Simulation summary

compound	symmetry	system	theory	remark	enthalpy relative to the I41/a structure [meV/atom]
HfSnO$_4$	R$\bar{3}$m, #166	under 8 GPa pressure	r2SCAN+rVV10	doubtful: it includes the strain energy of another functional's geometry	64.70